the gas-phase dissociative electron attachment e⁻ + PEt → P + C2H5⁻ / ωB97M-V//ωB97X-D3(BJ) (remark: not checked against measurements) / thermochemical threshold at 0 K: 2.89 eV
the gas-phase dissociative electron attachment e⁻ + SbMe2(NCO) → SbMe2⁻ + NCO / PBE0-D3(BJ)//ωB97X-D3(BJ) (remark: not checked against measurements) / thermochemical threshold at 0 K: 2.71 eV
gas-phase reaction e + AlH2F → AlHF + H⁺ + 2e / r²SCAN-D4//ωB97X-D3(BJ) (remark: not checked against measurements) / thermochemical threshold at 0 K: 17.01 eV
the gas-phase ion-pair formation e⁻ + SnF2(NH2)2 → SnF(NH2)2⁺ + F⁻ + e⁻ / PBE0-D3(BJ)//ωB97X-D3(BJ) (remark: not checked against measurements) / thermochemical threshold at 0 K: 9.07 eV
electron-induced heterolytic dissociation RhF(CO)3 → RhF(CO)2⁻ + CO⁺ in the gas phase / r²SCAN-D4//ωB97X-D3(BJ) (remark: not checked against measurements) / thermochemical threshold at 0 K: 13.06 eV
gas-phase dissociative electron attachment e⁻ + Ru(PhEt) → Ru⁻ + PhEt, PhEt: ethylbenzene / r²SCAN-D4//ωB97X-D3(BJ) (remark: not checked against measurements; an atom's spin-orbit lowering may be too small) / thermochemical threshold at 0 K: 1.09 eV
gas-phase ion-pair formation e⁻ + SiF3(OPh) → SiF3⁻ + OPh⁺ + e⁻ / ωB97M-V//ωB97X-D3(BJ) (remark: not checked against measurements) / thermochemical threshold at 0 K: 10.62 eV
gas-phase dissociative ionization e⁻ + InCl(OMe) → In(OMe)⁺ + Cl + 2 e⁻ / r²SCAN-D4//ωB97X-D3(BJ) (remark: not checked against measurements) / thermochemical threshold at 0 K: 10.47 eV
gas-phase dissociative ionization e⁻ + RhCp(PF3) → Rh(PF3)⁺ + Cp + 2 e⁻ / B2GP-PLYP-D3(BJ)//ωB97X-D3(BJ) (remark: not checked against measurements; a ground state's spin is unsure) / thermochemical threshold at 0 K: 11.08 eV
gas-phase dissociative ionization e⁻ + NbF4(NHMe) → NbF4 + NHMe⁺ (rearranged) + 2 e⁻ / r²SCAN-D4//ωB97X-D3(BJ) (remark: not checked against measurements) / thermochemical threshold at 0 K: 9.50 eV
reaction AlBrI(g) + e⁻ → AlBr(g) + I⁻(g) / PBE0-D3(BJ)//ωB97X-D3(BJ) (remark: not checked against measurements) / thermochemical threshold at 0 K: -1.19 eV
gas-phase ion-pair formation e⁻ + SiCpH2 → SiH2⁺ + Cp⁻ + e⁻ / CCSD(T)//ωB97X-D3(BJ) (remark: not checked against measurements) / thermochemical threshold at 0 K: 9.34 eV